Compound, Space group, Functional, Formation energy per atom [eV per atom]
intermetallic Ti3VIr2, "Pmmm, #47", r2SCAN, -0.70